{"formula": "CH3C(O)CHCCH2 adsorbed on the Al/Ir termination of IrAl(110)", "xc": "optB88-vdW//rev-vdW-DF2", "remark": "the same calculation in rev-vdW-DF2 missed its lab check", "adsorption energy, with more negative values meaning stronger binding [eV]": -2.74, "energy of formation from CH4(g), H2O(g) and H2(g) [eV]": 4.41}
{"formula": "SiCl3OCH(CH3)2 adsorbed on the Si/Ti termination of Ti5Si3(0001)", "xc": "RPBE//rev-vdW-DF2", "remark": "the same calculation in rev-vdW-DF2 missed its lab check; its magnetic state may differ from rev-vdW-DF2's; the program warned about an electronic state; some starts fell apart, so it may be short-lived", "adsorption energy, with more negative values meaning stronger binding [eV]": -0.79, "ΔEf (references: CH4(g), H2O(g), SiH4(g), HCl(g), H2(g)) [eV]": -1.03}
{"formula": "adsorbed CH3C(CH3)NH on Mo(111)", "xc": "r²SCAN+rVV10//rev-vdW-DF2", "remark": "the same calculation in rev-vdW-DF2 missed its lab check", "adsorption energy, with more negative values meaning stronger binding [eV]": -2.34, "energy of formation from CH4(g), NH3(g) and H2(g) [eV]": 1.19}
{"formula": "F* on Rh(111) with 23.8 pre-adsorbed B* per nm²", "case": "1.01 nm² cell", "xc": "optB88-vdW//rev-vdW-DF2", "remark": "the same calculation in rev-vdW-DF2 missed its lab check on clean surfaces; the surface itself rearranges; the layer has a lower arrangement that the search missed", "adsorption energy, with more negative values meaning stronger binding [eV]": -6.05, "change in adsorption energy relative to the clean surface (positive = weaker binding) [eV]": -2.30}
{"formula": "aniline adsorbed on hydroxylated α-Al2O3(0001), with 15.3 bridging OH per nm²", "case": "coverage 0.73 per nm², intact", "xc": "r²SCAN+rVV10", "remark": "not checked against measurements", "Ead (negative values indicate attraction to the surface) [eV]": -0.74}
{"formula": "AlCl3 adsorbate on the clean (110) face of rutile-structured TiO2", "case": "coverage 0.87 per nm², intact", "xc": "RPA+rSE@PBEsol//r²SCAN+rVV10", "remark": "not checked against measurements; depends on the slab's thickness; counts from the monomer, though the vapour can be largely dimers", "Ead (negative values indicate attraction to the surface) [eV]": -3.08}
{"formula": "O2 adsorbed on amorphous SiO2 with 2.1 OSiMe3 and 2.1 OH per nm²", "case": "coverage 0.69 per nm², intact", "xc": "RPBE-D3//r²SCAN+rVV10", "remark": "not checked against measurements; one small patch, and a learned potential made the glass; the surface is metastable, as it has a lower form; at best metastable, as a reacted form is lower in r2SCAN+rVV10", "Ead (negative values indicate attraction to the surface) [eV]": -0.15}
{"formula": "Ru(PhEt)(chd) adsorbed on Ru(0001) precovered with 0.6 PhEt per nm²", "case": "1.59 nm² cell, PhEt: ethylbenzene, chd: 1,3-cyclohexadiene", "xc": "r²SCAN+rVV10//rev-vdW-DF2", "remark": "the same calculation in rev-vdW-DF2 missed its lab check on clean surfaces", "adsorption energy, with more negative values meaning stronger binding [eV]": -2.07, "change in adsorption energy relative to the clean surface (positive = weaker binding) [eV]": 0.32}
{"formula": "hydroxylated monoclinic HfO2(-111) (2.3 terminal OH and 2.3 bridging OH per nm²) with adsorbed Si2Cl6", "case": "coverage 0.76 per nm², intact", "xc": "rev-vdW-DF2//r²SCAN+rVV10", "remark": "not checked against measurements; partly dissociated, with a bond stretched by over 18%; at best metastable, as a reacted form is lower in r2SCAN+rVV10", "Ead (negative values indicate attraction to the surface) [eV]": -1.51}
{"formula": "WF6 adsorbed on the (0001) face of β-Si3N4 carrying 6.0 × 10¹⁴ cm⁻² OH and 6.0 × 10¹⁴ cm⁻² NH", "case": "coverage 0.67 per nm², intact", "xc": "HSE06-D3//r²SCAN+rVV10", "remark": "not checked against measurements; the surface is metastable, as it has a lower form; a bond of the surface opens", "Ead (negative values indicate attraction to the surface) [eV]": -0.60}
{"formula": "Si(100)-(2×1) with one Br on each dimer atom and adsorbed SiH4", "case": "coverage 0.85 per nm², intact", "xc": "RPA@PBEsol//r²SCAN+rVV10", "remark": "not checked against measurements", "Ead (negative values indicate attraction to the surface) [eV]": -0.12}
{"formula": "CH3N(CH3)CHCH2 adsorbed on the Al/Ni termination of NiAl(110)", "xc": "RPBE//rev-vdW-DF2", "remark": "the same calculation in rev-vdW-DF2 missed its lab check", "adsorption energy, with more negative values meaning stronger binding [eV]": 0.31, "energy of formation from CH4(g), NH3(g) and H2(g) [eV]": 5.36}
{"formula": "atom of iodine bound to the aluminum-terminated (100) face of RuAl already covered with 20.5 oxygen atoms per square nanometer", "case": "1.07 nm² cell", "xc": "RPBE//rev-vdW-DF2", "remark": "the same calculation in rev-vdW-DF2 missed its lab check on clean surfaces; the surface itself rearranges; the layer rearranges into a lower form than its reference; may include a further rebuilding of the surface", "adsorption energy, with more negative values meaning stronger binding [eV]": -0.87, "change in adsorption energy relative to the clean surface (positive = weaker binding) [eV]": 1.89}
{"formula": "SiH2Cl2 on the bare copper (100) surface", "case": "coverage 0.99 per nm², intact", "xc": "r²SCAN+rVV10", "remark": "this method missed its lab check; at best metastable, as a reacted form is lower in r2SCAN+rVV10", "Ead (negative values indicate attraction to the surface) [eV]": -1.02}
{"formula": "RuO4 adsorbed on fluorinated monoclinic ZrO2(-111), with 18.0 F per nm²", "case": "coverage 0.75 per nm², intact", "xc": "HSE06-D3//r²SCAN+rVV10", "remark": "not checked against measurements; the surface is metastable, as it has a lower form", "Ead (negative values indicate attraction to the surface) [eV]": -0.70}
{"formula": "SiI3CH2CHCH2 adsorbed on Ni/Si-terminated NiSi(010) (axes b < a < c)", "xc": "r²SCAN+rVV10//rev-vdW-DF2", "remark": "the same calculation in rev-vdW-DF2 missed its lab check", "adsorption energy, with more negative values meaning stronger binding [eV]": -2.73, "formation energy relative to CH4(g), SiH4(g), HI(g) and H2(g) [eV]": -1.65}
{"formula": "SiH2I2 adsorbed on 4H-SiC(0001), with one OH on each top Si atom", "case": "coverage 1.02 per nm², intact", "xc": "rev-vdW-DF2//r²SCAN+rVV10", "remark": "not checked against measurements; an idealized termination", "Ead (negative values indicate attraction to the surface) [eV]": -0.35}
{"formula": "W(CO)6 adsorbed on Ir(111), with a quarter layer of O in fcc hollows (2×2)", "case": "coverage 0.98 per nm², intact", "xc": "vdW-DF2", "remark": "not checked against measurements; at best metastable, as a reacted form is lower in r2SCAN+rVV10", "Ead (negative values indicate attraction to the surface) [eV]": -0.54}
{"formula": "NEt3 adsorbed on Si0.5Ge0.5(100)-(2×1), with one H on each dimer atom", "case": "coverage 0.82 per nm², intact", "xc": "ωB97M-V//r²SCAN+rVV10", "remark": "not checked against measurements; one random arrangement of the alloy", "Ead (negative values indicate attraction to the surface) [eV]": -0.48}
{"formula": "CH4 on the fluorinated (111) surface of bixbyite In2O3 carrying 3.4 bridging F atoms per nm²", "case": "coverage 0.56 per nm², intact", "xc": "r²SCAN+rVV10", "remark": "not checked against measurements", "Ead (negative values indicate attraction to the surface) [eV]": -0.31}
{"formula": "TiI3 adsorbed on Si-terminated TiSi2(111) (Strukturbericht C54)", "xc": "r²SCAN+rVV10//rev-vdW-DF2", "remark": "the same calculation in rev-vdW-DF2 missed its lab check", "adsorption energy, with more negative values meaning stronger binding [eV]": -2.78, "E_f [reference phases: Ti(s), HI(g), H2(g)] [eV]": -5.61}
{"formula": "AlHMe2 adsorbed on a free monolayer of MoS2", "case": "coverage 0.72 per nm², intact", "xc": "RPBE-D3//r²SCAN+rVV10", "remark": "not checked against measurements; counts from the monomer, though the vapour can be largely dimers", "Ead (negative values indicate attraction to the surface) [eV]": -0.62}
{"formula": "atomic Br adsorbate on the Si-terminated TiSi(210) slab (bulk lattice parameters b < c < a)", "xc": "RPBE//rev-vdW-DF2", "remark": "the same calculation in rev-vdW-DF2 missed its lab check", "adsorption energy, with more negative values meaning stronger binding [eV]": -2.78, "E_f (vs. HBr(g), H2(g)) [eV]": -1.18}
{"formula": "C2H2 on the bare tungsten (110) surface", "case": "coverage 0.88 per nm², intact", "xc": "r²SCAN+rVV10", "remark": "this method missed its lab check", "Ead (negative values indicate attraction to the surface) [eV]": -4.99}
{"formula": "Al(N(CH3)2)F2 adsorbed on Al-terminated Al3Ti(110)", "xc": "r²SCAN+rVV10//rev-vdW-DF2", "remark": "the same calculation in rev-vdW-DF2 missed its lab check", "adsorption energy, with more negative values meaning stronger binding [eV]": -2.75, "formation energy w.r.t. Al(s) + CH4(g) + NH3(g) + HF(g) + H2(g) [eV]": -3.54}
{"formula": "Hf(OEt)4 adsorbed on bare TiN(100)", "case": "coverage 0.56 per nm², intact", "xc": "rev-vdW-DF2", "remark": "the same calculation in r2SCAN+rVV10 missed its lab check; counts from the monomer, though the vapour can be largely dimers", "Ead (negative values indicate attraction to the surface) [eV]": -3.41}
{"formula": "atomic chlorine adsorbed on the clean (0001) facet of Re", "case": "coverage 0.95 per nm²", "xc": "RPBE", "remark": "the same calculation in r2SCAN+rVV10 missed its lab check", "Ead (negative values indicate attraction to the surface) [eV]": -3.39, "adsorption energy E_ads, with ½ E(Cl2) as the adsorbate reference [eV]": -2.10}
{"formula": "adsorbed F2 on a fluorinated wz-ZnO (10-10) surface carrying 11.9 F atoms per nm²", "case": "coverage 0.75 per nm², intact", "xc": "ωB97M-V//r²SCAN+rVV10", "remark": "not checked against measurements; the surface is metastable, as it has a lower form; at best metastable, as a reacted form is lower in r2SCAN+rVV10", "Ead (negative values indicate attraction to the surface) [eV]": -0.16}
{"formula": "Si2Cl6 adsorbed on the Co/Si termination of CoSi2(110)", "xc": "optB88-vdW//rev-vdW-DF2", "remark": "the same calculation in rev-vdW-DF2 missed its lab check", "adsorption energy, with more negative values meaning stronger binding [eV]": -0.75, "energy of formation from HCl(g), SiH4(g) and H2(g) [eV]": -5.66}
{"formula": "AlEt3 adsorbed on Ge(100)-(2×1), with one Cl on each dimer atom", "case": "coverage 0.78 per nm², intact", "xc": "RPBE-D3//r²SCAN+rVV10", "remark": "not checked against measurements; counts from the monomer, though the vapour can be largely dimers; at best metastable, as a reacted form is lower in r2SCAN+rVV10", "Ead (negative values indicate attraction to the surface) [eV]": -0.47}